DFT results

crystal  system  method  remark  log10 of the zero-point-corrected forward rate per second (at 125 °C)  log10 of the zero-point-corrected forward rate per second (at 400 °C)
interfacial Si dangling bond (O₂Si back-bonds) at the Si(110)/SiO2 interface  1.4 Å into the amorphous SiO2 from interface 1, total charge 0, reaction: Si-H + H2O → Si-OH + H2  r²SCAN + transition-state theory with a kT/h prefactor  one path at one site in one model; not checked against measurements  -6.0  2.0
regular Si-O bond near the interface of nitrided SiO2 on 4H-SiC(11-20)  0.7 Å into the amorphous SiO2 from interface 1, total charge 0, reaction: Si-O + HF → Si-F + H-O  r²SCAN+rVV10 + transition-state theory with a kT/h prefactor  one path at one site in one model; an end point may not be fully relaxed; not checked against measurements  -0.3  5.3